Computed values

PBEsol ΔSCF on r²SCAN+rVV10 geometries run on bare (-111) surface of monoclinic HfO2, surface Hf atom (bonded to 6 O, and to S of the adsorbate; 1.1 Å below the adsorbate-free surface's top heavy atom) beside intact adsorbed EtSH, adsorbed at a surface density of 0.76 × 10¹⁴ per cm² (remark: its lab check passed, but had no case like this; its calibration, in a metal, may not carry over; at best metastable, as a reacted form is lower; less sure for a transition metal in a compound) finished: Hf 4f7/2 binding energy (referenced to the vacuum level of the adsorbate-free surface, calibrated to one measured line) = 21.38 eV